DFT results

According to r2SCAN+rVV10, a free-standing (100) film of 8 cation layers cut from body-centred tetragonal (P42/mnm) AlN (indexed on a 5.3 × 5.3 × 3.1 Å cell, bare) (remark: not checked against measurements) has a surface stress f_xx (x along the 3.10 Å cell edge, tensile > 0) of -2.59 N/m, a diagonal component of the surface stress tensor perpendicular to the 3.10 Å lattice vector (tension taken as positive) of -2.95 N/m and a shear surface stress along the 3.10 Å cell edge (absolute value) of 0.00 N/m.